First-principles data

a mean-field microkinetic model on r²SCAN+rVV10//rev-vdW-DF2 (worse than guessing on published processes) predicts that thermal atomic layer deposition of WSi2 from WF6 followed by SiH3Cl on the Si-terminated (112) surface of tetragonal WSi2 (doses: 10 Pa for 2 s then 100 Pa for 10 s, with 5 s purges) (remark: this model missed its lab check; some by-products' volatility is assumed; saturation is unsure, as dense layers rebuild the surface; no growth of WSi2; that may be false, as this functional puts deposition too far uphill) has a net GPC (Si, 100 °C) of 0.00 atoms/nm² and a net GPC (W, 100 °C) of 0.00 atoms/nm².

PBEsol ΔSCF on r²SCAN+rVV10 geometries predicts that a C atom (in C2H5S; bonded to 3 H and C) of reacted EtSH (split into C2H5S (on Zn) and H (on O)) on clean surface of InGaZnO4 in the amorphous phase (θ = 0.86 nm⁻²) (remark: not checked against measurements; one small patch, and a learned potential made the glass; other products may be lower) has a C 1s core-level shift (CLS) with respect to carbon bonded to 3 H and one C in the free ethanethiol molecule of -0.26 eV.

HSE06 on r²SCAN geometries predicts that bulk InAs (F-43m) in which 3.7% of the indium sites are occupied by silicon (impurity density 6.6×10²⁰ cm⁻³) (neutral dopants in a periodic supercell, lattice constants fixed at the undoped r2SCAN+rVV10 values, without SOC) (remark: not checked against measurements) has a band velocity at EF normalised to the undoped value after correction for band folding by the dopant array of 0.95, an unfolded spectral weight at the Fermi level of 76 %, a contribution of silicon orbitals to the band on the Fermi surface (FS) of 4.4 % and a projected weight of the undoped band on the atom to be replaced, at the Fermi surface of 2.2 %.

rev-vdW-DF2 gives an ordered monolayer of the thiol C11H22S (R-SH → RS* + H*, R = undec-10-enyl, H* on a surface anion) on bare monoclinic HfO2(-111) (4.58 molecules per nm², 2 per cell) (remark: not checked against measurements; protons moved, so the layer isn't quite the equation's product) a per-molecule reaction energy ΔEr (from the uncoated surface and gaseous reactant, ΔEr < 0 favorable) of -1.92 eV and an area-normalised energy of reaction between the uncoated substrate and the vapour (negative when exothermic) of -8.8 eV/nm².